Computed values

NiSi (nickel monosilicide) (Pnma, #62), freestanding 1.17 nm (010) film, 7 atomic layers, with 3.5 O atoms/nm² adsorbed in an ordered layer on the top face / PBEsol on rescaled r2SCAN geometries (remark: not checked against measurements) / adsorption energy per O atom relative to ½ O₂ (negative = bound, no ZPE): -3.61 eV
CoSi2 (Fm-3m), free-standing 3.07 nm thick (111) film, 30 atomic layers, both faces Si-terminated and cut 0.77 Å above the next Co layer, with 8.2 O atoms/nm² adsorbed in an ordered layer on the top face / PBEsol on rescaled r2SCAN geometries (remark: not checked against measurements) / adsorption energy per O atom relative to ½ O₂ (negative = bound, no ZPE): -2.54 eV